Calculated properties

- bare TiN(100), ordered monolayer of the alcohol C4H10O (R-OH → RO* + ½ H2, R = butyl), 3.2 molecules per nm², 2 per cell: rev-vdW-DF2 n(gauche) for the tail bonds 0 per cell, average number of bonds formed with the substrate 1 per molecule, average O(molecule)–Ti(surface) bond distance 1.85 Å
- zinc-blende SiGe (F-43m), Cr on Si's site, an ordered alloy, charge -1, spin 3/2, about C3v symmetry, nucleus: Cr with 4 Ge at 2.45 to 2.46 Å, part of the defect and with the most spin: PBEsol on HSE06 geometries (remark: may be spin-contaminated) Voronoi spin population of the atom 3.048 electrons
- amorphous Al2O3 on amorphous InGa3Zn2O8, Ga atom (bonded to 5 O at 1.86 to 2.04 Å; 2.8 Å from the defect's centre; 1.0 Å into the amorphous InGa3Zn2O8 from the interface) at interstitial O (charge 0; 0.9 Å into the amorphous InGa3Zn2O8 from the interface) in a stack: r2SCAN ΔSCF on HSE06 geometries (remark: atoms' shifts narrowly missed their lab check; one small model of the interface) Ga 2p chemical shift from the average binding energy in the bulk-like region of the amorphous InGa₃Zn₂O₈ in the absence of the defect 0.35 eV
- amorphous mixed oxide of indium, gallium and zinc in the atomic proportions 5:1:6, O atom (bonded to 2 In and 1 Zn; 3.56 Å from the defect) at interstitial H (charge +1; as a hydroxyl; nearest metals Ga at 2.4 Å, In at 2.6 Å, Zn at 2.9 Å, In at 3.1 Å and In at 3.2 Å): r2SCAN (remark: such values missed their lab check; a learned potential made the glass) electric quadrupole coupling constant C_Q of the O-17 nucleus 4.69 MHz, quadrupolar asymmetry parameter ηQ 0.55
- α-gallia (No. 167), point defect Ni_Ga, charge -1, 2 unpaired electrons, no free-carrier scattering, 1e20 defects/cm³: PBEsol (partly with r2SCAN force constants) + T-matrix and Boltzmann transport (remark: the same calculation in r2SCAN missed its lab check on dopants that give free carriers; the defect's scattering is probably a little low; leaves out scattering by the defect's spin or reorientation) average inverse relaxation time for phonon-defect scattering at 1.5 THz (force-constant change ΔK only) 0.11 ns⁻¹, average inverse relaxation time for phonon-defect scattering at 2 THz (force-constant change ΔK only) 0.44 ns⁻¹, average inverse relaxation time for phonon-defect scattering at 3 THz (force-constant change ΔK only) 3.6 ns⁻¹, average inverse relaxation time for phonon-defect scattering at 4 THz (force-constant change ΔK only) 16 ns⁻¹, average inverse relaxation time for phonon-defect scattering at 6 THz (force-constant change ΔK only) 12 ns⁻¹, average inverse relaxation time for phonon-defect scattering at 8 THz (force-constant change ΔK only) 31 ns⁻¹
- diamond (carbon), (S_C + Hᵢ) complex, charge +1, C3v symmetry, local vibrational mode: the highest of 2, mainly a stretch of S-H: r2SCAN H→D isotope shift of the defect's harmonic vibrational frequency -899.6 cm⁻¹, ν(H)/ν(D) (harmonic, H → D at the defect) 1.397, vibrational isotope shift Δν in the harmonic approximation with one S lying 1.27 Å from the defect's H changed from ³²S to ³⁴S -2.0 cm⁻¹
- gas-phase dissociation Cu(dmae)2 → Cu(dmae) + dmae, dmae: 2-dimethylaminoethoxo: B2GP-PLYP-D3(BJ)//ωB97X-D3(BJ) (remark: not checked against measurements) bond cleavage energy at 0 K 3.27 eV
- h-boron nitride (No. 194), (B_N + C_N) complex, at the measured lattice, charge 0, spin 1/2, about C1 symmetry, nucleus: B with 2 N at 1.44 to 1.48 Å and 1 B at 1.76 Å, 1.76 Å from the atom with the most spin: HSE06 (remark: in a test radical the isotropic part was over 25% off the all-electron value) smallest-magnitude principal value of the ¹¹B hyperfine tensor 26.4 MHz, intermediate-magnitude principal value of the ¹¹B hyperfine tensor 29.1 MHz, largest-magnitude principal value of the ¹¹B hyperfine tensor 55.6 MHz, core-polarization contribution to the ¹¹B isotropic hyperfine coupling constant -6.41 MHz
- clean m-HfO₂(1̄11), Cl atom (bonded to Si; one of 3 alike) of intact adsorbed Si2Cl6, coverage 0.76 per nm²: r2SCAN+rVV10 (remark: at best metastable, as a reacted form is lower) d(Cl–Si) 2.04 Å, vertical distance above the highest heavy atom of the adsorbate-free surface 4.2 Å
- 4H-carborundum (No. 186), Mg at the Si position next to vanadium at the Si position, 4H polytype, charge -2, C1 symmetry, local vibrational mode: the 3rd highest of 4, mostly of atoms other than the defect's Mg, in a phonon gap: PBEsol at r2SCAN's lattice (remark: its lab check passed, but had no case like this) harmonic vibrational frequency 685 cm⁻¹
- interstitial O near the interface of SiO₂ on Si₀.₇₅Ge₀.₂₅(001) strained to Si, 1.8 Å into the Si0.75Ge0.25 from interface 1, bonded to 2 Si at charge 0, bonded to 2 Si at charge -2, Fermi level at the VBM of Si0.75Ge0.25, against O2 molecules: r2SCAN (remark: one site in one model; its rebonding leaves an atom further out short of a bond; its depth differs with its charge; not checked against measurements) formation energy, charge state -1 -0.58 eV
- protolytic equilibrium [As(H₃SiO₄)(OH)₂] ⇌ [As(H₂SiO₄)(OH)₂]⁻ + H⁺ in aqueous medium, ligand, in any protonation state: silicate: DLPNO-CCSD(T)/CBS//B3LYP-D4 plus ωB97M-V/SMD solvation with no outer waters and a literature proton hydration energy (remark: the same calculation in ωB97M-V/SMD missed its lab check; the method's mean absolute error on like measurements is 4.4 log units) negative base-10 logarithm of the acid dissociation constant at 25 °C 12.7
- AlN(101̄0) fully covered by NH₂ on the top Al sites and H on the top N sites, one per site, reaction N-AlEt2* + NH2 → N-AlEt(NH2)* + Et (ligand's substitution by a radical; following N-H* + AlEt3 → N-AlEt2* + C2H6; the grafted Al is bonded to one N and one NH2 of the surface), 0.93 nm² cell: r2SCAN+rVV10 r(Al-N), bond formed, in the product geometry 1.84 Å
- amorphous mixed oxide of indium, gallium and zinc in the atomic proportions 1:3:2, Ga atom (bonded to 4 O; 3.93 Å from the defect) at an O vacancy holding one H (charge -1; as H on metal; the missing O was bonded to 2 Ga and 2 Zn; nearest metals Ga at 1.8 Å, Zn at 2.2 Å, Ga at 2.4 Å, Zn at 3.3 Å and Ga at 3.6 Å): r2SCAN (remark: such values missed their lab check; a learned potential made the glass; metals trap two of the electrons, and in HSE06 such forms are almost never as stable as charge +1) ⁷¹Ga quadrupolar coupling constant C_Q 5.4 MHz, quadrupolar asymmetry parameter ηQ 0.78
- amorphous In-Ga-Zn oxide (In:Ga:Zn = 1:1:4), Ga atom (bonded to 4 O; 3.15 Å from the defect) at interstitial H (charge -1; as H on metal; nearest metals Zn at 1.6 Å, Zn at 1.8 Å, Zn at 2.7 Å, Zn at 3.0 Å and Ga at 3.1 Å): r2SCAN (remark: such values missed their lab check; a learned potential made the glass; usually not the lowest form at this charge) ⁷¹Ga quadrupolar coupling constant C_Q -10.7 MHz, quadrupolar asymmetry parameter ηQ 0.81
- V_O–2H complex near the a-SiO₂/β-Ga₂O₃(2̄01) interface, 1.0 Å into the β-Ga2O3 from interface 1: HSE06 (remark: one site in one model; the passivant doesn't stay bonded at the defect; its depth differs with its charge; not checked against measurements) binding energy of 2 H relative to free atoms (positive = bound), in charge state +2 before and after 7.09 eV, binding energy (positive if bound) relative to 2 free H atoms (Fermi level at mid-gap of β-Ga2O3) 7.09 eV
- elemental silicon, (Al_Si + Ga_Si) complex, net spin 0 μB at charge 0 and 1 μB at charge -1: HSE06 (remark: such barriers missed their lab check, and real ones can be far lower) Marcus-theory energy barrier to electron capture, initial charge 0 0.14 eV, Marcus barrier for hole capture in charge state -1 0.05 eV
- SiO₂ on Si₀.₅Ge₀.₅(001) coherently strained to Si, Si dangling bond (backed by two Si and one Ge, a model of the Pb1 centre) near the interface, 1.0 Å into the Si0.5Ge0.5 from interface 1, total charge 0, reaction: Si• + HCl → Si-Cl + H: HSE06 (remark: one path at one site in one model; a route with other bond changes is lower; not checked against measurements) barrier for the forward reaction 1.68 eV, reverse barrier 0.39 eV
- Mo(CO)₆ on silicon-terminated tetragonal MoSi₂(112) with a pre-existing CH₃ coverage of 4.8 per nm², 1.65 nm² cell: r2SCAN+rVV10//rev-vdW-DF2 (remark: the same calculation in rev-vdW-DF2 missed its lab check on clean surfaces) adsorption energy E_ads (negative = bound) -0.39 eV
- Ag (Fm-3m), Cl trapped at a vacancy, Cl next to 12 Ag: r2SCAN nearest Cl–Ag separation 2.97 Å, off-center displacement of Cl from the vacancy at the nearest ideal Ag site 0.00 Å
- cubic yttrium(III) oxide, (Ca_Y + F_O) complex, charge -1, spin 1/2, on the Y site with 6 O at a mean 2.28 Å, about C1 symmetry: HSE06 summed spin population Σρ(Ca) 0.00 electrons, summed spin population Σρ(F) 0.09 electrons, summed spin population Σρ(O) 0.34 electrons, summed spin population Σρ(Y) 0.57 electrons
- oxygen vacancy (V_O) close to the interface of indium-terminated InP(001) with Al₂O₃, 5.8 Å into the amorphous Al2O3 from interface 1, the upper cation-terminated (001) face of InP against Al2O3, at a site bonded to 3 Al: HSE06 (remark: one site in one model; shallow levels aren't counted; a nearby site is lower; a lower state of another sort isn't counted; a lower structure may be missing) thermodynamically stable charge state for all Fermi levels in the InP gap 2 e
- germanium, (Ga_Ge + Fᵢ) complex, at the measured lattice, charge 0, C1 but nearly Cs symmetry: RPBE F–Ge bond length at the defect (64-site supercell, single k-point) 1.905 Å
- polar Pca2₁ phase of ZrO₂ doped with C on 3.12% of anion sites and compensated by vacancies on 3.12% of O sites, stress-free, Zr32C2O60 cell, lowest unconstrained path found for polarization reversal in 32 formula units: LDA (remark: not checked against measurements; its saddle is one of uniform reversal) ΔEsw (switching barrier) 48.1 meV per formula unit
- the aqueous cleavage of the Si-Cl bond of Si(SiH3)3-Cl (a cluster model of silicon after a halogen's etch) by HF2⁻, 2 further explicit waters, etchant at 1 mol/L, associative path: PBE0-D3(BJ)/SMD//B3LYP-D4 (remark: this method missed its lab check; the change with temperature is unreliable; rough, as its top isn't a saddle) log10 of the reaction rate per bond in 1/s from the Eyring equation at 80 °C with 1 M etchant 7.8
- tetragonal P42/nmc ZrO₂ with Ga and V substituting 9.38% and 9.38% of the cations, respectively, stress-free, one quasi-random Zr26Ga3V3O64 cell: r2SCAN+rVV10 (remark: not checked against measurements; the tetragonal cell is distorted, and is tetragonal only on average) computed band gap (counting any defect levels) 2.58 eV
- indium zinc oxide (amorphous, 5 In per 1 Zn), O atom (of a hydroxyl; neighbours Zn at 1.91 Å (which has 5 O), In at 2.10 Å (5 O); H at 1.005 Å; 1.0 Å from the defect) at interstitial H (charge -1; as a hydroxyl; nearest metals Zn at 2.3 Å, Zn at 2.6 Å, In at 2.7 Å, In at 2.7 Å and In at 3.0 Å): r2SCAN (remark: such values missed their lab check; a learned potential made the glass; it may ionize in a larger cell; metals trap two of the electrons, and in HSE06 such forms are almost never as stable as charge +1; includes a lasting rearrangement of the glass; the sign means little, as η is near 1) electric quadrupole coupling constant C_Q of the O-17 nucleus -4.76 MHz, quadrupolar asymmetry parameter ηQ 0.89
- α-aluminium oxide (No. 167), point defect Niᵢ, net spin 1 μB at charge -1 and 0 μB at charge -2: HISS + one-dimensional multiphonon theory with HSE06 coupling (remark: one charge is never the lowest (negative U); one vibration describes it poorly; such values missed their lab check badly, and real capture can be far faster) electron capture cross-section σn at room temperature via direct multiphonon emission, defect charge q = -1 before capture 6.9e-16 cm²
- bare Mo(110), band of the antisymmetric deformation of CH3 bonded to Mo and Si (mixed with the umbrella of CH3 bonded to Mo and Si; the lower in wavenumber of 2 such; 2 modes per cell) at the reacting site before the step F* + SiMe3* → SiMe3F (earlier: SiMe3F dissociates at its bond to F), 1.1 nm² cell: PBEsol (remark: such values missed their lab check in r2SCAN+rVV10) mean harmonic wavenumber weighted by IR intensity 1221 cm⁻¹
- indium gallium oxide (amorphous, 1 In per 5 Ga), O atom (bonded to 1 In and 2 Ga at 1.80 to 2.46 Å), defect-free, quenched sample 6: r2SCAN (remark: such values missed their lab check; a learned potential made the glass) electric quadrupole coupling constant C_Q of the O-17 nucleus -4.90 MHz, quadrupolar asymmetry parameter ηQ 0.80
- cubic zirconium(III) nitride (No. 225), in compression along [100], other stresses relaxed: r2SCAN length of the most stretched Zr–N bond at 10% compressive strain 2.343 Å, length of the most stretched Zr–N bond at 12% compressive strain 2.356 Å
- a shorted capacitor of polar (Pca21) Hf0.5Zr0.5O2 (001) between Mo(110) electrodes, 8 cation planes thick, ordered alloy, bcc Mo strained to fit the film, abrupt single-domain model, polarization counted from cubic fluorite, with 1 O added for each outermost cation at its top interface: TASK on r2SCAN+rVV10 geometries (remark: not checked against measurements) difference in average electron barrier height of the two interfaces (polarization up minus down) -0.17 eV